First-principles data

DFT-HSE06 gives antisite Zn on the Ga sublattice paired with a Mg substitutional on Zn (Zn_Ga–Mg_Zn) in IGZO (InGaZnO4) [P2/m] (Ga and Zn ordered in rows, charge 0, spin 1/2, about C1 symmetry, nucleus: Ga with 5 O at 1.88 to 2.00 Å, 1.94 Å from the atom with the most spin) a ⁶⁹Ga quadrupole coupling constant of 23.9 MHz, an EFG asymmetry (V_xx − V_yy)/V_zz of 0.01, an atomic spin population (Voronoi partitioning) of -0.011 electrons, an atomic s spin population ρ_s (PAW sphere) of -0.004 electrons, an atomic p spin population ρ_p (PAW sphere) of -0.009 electrons and a d contribution to the site's PAW-sphere spin magnetisation of -0.001 electrons. PBEsol on HSE06 geometries predicts that Fe on Ga's site next to a vacancy of Ga in wurtzite GaN [P63mc] (charge -3, spin 5/2, about C1 symmetry, nucleus: Ga with 4 N at 1.92 to 1.96 Å, 3.2 Å from the atom with the most spin, the lower in isotropic coupling's size of 2 such) has a ⁶⁹Ga quadrupole coupling constant of -7.55 MHz and an atomic spin population (Voronoi partitioning) of 0.013 electrons. PBEsol on HSE06 geometries predicts that an As substitutional on O (As_O) in monoclinic gallium oxide (charge +2, spin 1/2, on the O site with 3 Ga at a mean 1.91 Å, about C1 symmetry, nucleus: Ga with 5 O at 1.91 to 2.07 Å and 1 As at 2.48 Å, 2.48 Å from the atom with the most spin) (remark: this charge is never the stable one) has a ⁶⁹Ga quadrupole coupling constant of -11.0 MHz and an atomic spin population (Voronoi partitioning) of 0.061 electrons.